Within SOGGA11, the cobalt tungsten arsenide CoWAs2 (space group P63/mmc) is found to have an electronic density of states near the Fermi level (within about 0.2 eV) of 0.569 states/eV per atom.